InGaZnO4 (IGZO) [P2/m, No. 10], Sn incorporated on the In sublattice (SnIn), ordered cation arrangement, most stable geometry at each charge q by DD-r2SCAN (remark: not checked against measurements) => lowest principal value of the elastic dipole (positive if it expands the crystal) (charge +1, Fermi level at the valence band top) -4.1 eV, middle principal value of the elastic dipole (positive if it expands the crystal) (charge +1, Fermi level at the valence band top) -2.4 eV, highest principal value of the elastic dipole (positive if it expands the crystal) (charge +1, Fermi level at the valence band top) 3.8 eV
Mo (110), bare, trichloro(propyl)silane adsorbed, at a gas pressure of 10 Pa, in a 1.12 nm² simulation cell by transition-state theory on optB88-vdW//r2SCAN+rVV10 (remark: not checked against measurements) => log10 of the equilibrium fractional coverage by the intact molecule, ignoring reactions (250 °C) -4.7
diamond cubic Si [Fd-3m], interstitial Rh, in its lowest form at each charge by HSE06 (remark: it may have changed its form) => change in formation energy at -2% biaxial strain in the (001) plane in the most favourable orientation (charge -1, Fermi level at the valence band top) -50 meV
electron-impact dissociative attachment of P(O)H gas forming PO and H⁻ by B2GP-PLYP-D3(BJ)//ωB97X-D3(BJ) (remark: not checked against measurements) => thermochemical threshold energy at 0 K 2.17 eV
elementary step HCHO* + * → CH2* + O* on Ru(0001) by rev-vdW-DF2 => C-O distance in the transition state (breaking bond) 2.03 Å, magnitude of the transition state's imaginary frequency (rigid slab) 439 cm-1, net Bader charge on the adsorbate in the transition state -0.83 e, zero-point correction to the forward barrier -0.08 eV
substrate-free HfO2 film with a thickness of 6 cation layers, cut parallel to the (010) plane of the polar Pca21 crystal, c-axis polarization, substitution of 2 F for one O on both sides of the slab (1 per side, cell area 26 Å²) by PBEsol on r2SCAN+rVV10 geometries (remark: not checked against measurements) => surface energy (mean of both faces, relative to the crystal and free HF and H2O at 0 K) 0.44 J/m2, energy relative to the bulk monoclinic (P21/c) phase and free HF and H2O at 0 K 179.3 meV per cation, energy of the crystal that it was cut from relative to the bulk monoclinic (P21/c) phase 60.0 meV per cation, energy change from the bare film (per O replaced by 2 F, taking up HF and giving off H2O, negative if favorable) -2.431 eV, magnitude of the difference between its faces' vacuum levels 0.01 eV
Si-terminated ZrSi2(021) with one Zr atom 4.3 Å below the surface replaced by Ge, axes c < a < b by rev-vdW-DF2 => height of Ge above the clean surface's top atoms -4.15 Å, displacement of Ge from the lattice site 0.48 Å, distance from Ge to the nearest Si 2.51 Å, Bader charge of Ge 0.05 e, largest displacement of a host atom 0.18 Å
CH2CCHC(CH2)O_ad → CH2CCHCCH2_ad + O_ad on PtSi (011) (Si-terminated, axes b < a < c) by harmonic transition-state theory on RPBE//rev-vdW-DF2 (remark: the surface itself rearranges) => log10 of the backward rate constant in s⁻¹ (300 °C, per site at unit coverages) 3.6
GeF4 adsorbed on the α-cristobalite SiO2 (101) surface (4.9 single silanols nm⁻²), coverage 0.61 per nm², reacted: split into GeOHF3 (with OH from the surface, unbound) and F (on Si), 1 Ge-F bond opened by rev-vdW-DF2//r2SCAN+rVV10 (remark: the same calculation in r2SCAN+rVV10 missed its lab check; other products may be lower) => reactive adsorption energy from the gas (negative if exothermic) -0.82 eV
interstitial H in amorphous In2O3, 180-atom sample no. 4 by r2SCAN (remark: a learned potential made the glass; not checked against measurements; the RPA puts such levels lower in energy) => transition level below conduction band (+1/-1, between each charge's most stable site, counting only the hydride at -1) -1.30 eV
atomic H adsorbed on fluorinated α-Al2O3(1-102), with 8.2 terminal F and 8.2 bridging F per nm², coverage of 0.82 nm⁻² by ωB97M-V//r2SCAN+rVV10 (remark: not checked against measurements; the surface is metastable, as it has a lower form) => adsorption energy (negative if bound) 0.04 eV, adsorption energy (against half a free H2 molecule) 2.39 eV
gaseous Al(OH)2⁻, singlet, anion of: dihydroxoaluminium by ωB97X-D3(BJ) => Hirshfeld charge on the Al atom -0.21 e, least positive Hirshfeld charge on one hydroxo ligand -0.41 e, most positive Hirshfeld charge on one hydroxo ligand -0.39 e